{"compound": "Pb5S5SnTe", "space_group": "#156", "system": "(11-20) in-plane biaxial strain of -2%", "method": "rMS-RPBEl", "computed band gap E_g [eV]": 0.00}
{"compound": "BiHfNi", "space_group": "#216", "system": "(110) in-plane biaxial strain of +3%", "method": "r²SCAN", "N(E) within ~0.2 eV of E_F [states/eV per atom]": 0.586, "Fermi-surface average of v_F [10⁵ m/s]": 4.730, "elastic strain energy [meV per atom]": 16.45, "avg. in-plane stress (+ = tension) [GPa]": 4.223}
{"compound": "HfIn3Ti2", "space_group": "#164", "method": "PET-OMat-S (machine-learned potential)", "K_0 [GPa]": 87}
{"compound": "PdV", "space_group": "#123", "method": "vdW-DF3-opt1", "frequency of the lowest Γ-point optical mode (negative values denote imaginary frequencies) [cm-1]": 166.2}
{"compound": "GeNb", "space_group": "#194", "method": "DFT-LDA", "E_f [eV/atom]": -0.12}
{"compound": "AlSeZr", "space_group": "#129", "method": "GGA-PBEsol", "remark": "without LO-TO splitting", "ω_max(Γ) [cm-1]": 386}
{"compound": "Ag2Al8RhTi", "space_group": "#89", "system": "cell parameters taken from TiRhCu2Al8", "method": "HSE12s", "N(E) within ~0.4 eV of E_F [states/eV per atom]": 0.372}
{"compound": "Al5As3In2Sb4", "space_group": "#160", "system": "under 2 GPa pressure", "method": "N12", "computed minimum vertical band gap [eV]": 0.492}
{"compound": "orthorhombic lanthanum gallium oxide", "space_group": "#62", "system": "(001) in-plane biaxial strain of +1.5%", "method": "GGA-PBEsol", "frequency of the lowest Γ-point optical mode (negative values denote imaginary frequencies) [cm-1]": 82.92, "average ε_∞": 5.082, "n_avg (long-wavelength limit, mean over directions)": 2.254}
{"compound": "Al2As2GaP", "space_group": "#119", "system": "ε = +2% along [001], all other strain components zero", "method": "r²SCAN", "mean NN distance [Å]": 2.434, "minimum distance from P to its nearest neighbors [Å]": 2.408, "largest P–ligand distance in the first coordination shell [Å]": 2.408}
{"compound": "PtSiZn2", "space_group": "#194", "method": "HSE", "mean atomic volume [Å^3/atom]": 15.1}
{"compound": "GaHf2In3Pd6", "space_group": "#65", "method": "r²SCAN", "mean atomic volume [Å^3/atom]": 17.3}